Calculations on HfZrVSe6 (hafnium zirconium vanadium selenide) [R3] (constrained to the HfZrTaSe6 lattice) with rev-vdW-DF2 yield a reflectance at 589 nm of 33.78 %, a RI at 589 nm of 2.722, an optical extinction coefficient at a wavelength of 589 nm of 1.609, a RI at 193 nm of 1.872 and an optical extinction coefficient at a wavelength of 193 nm of 1.597.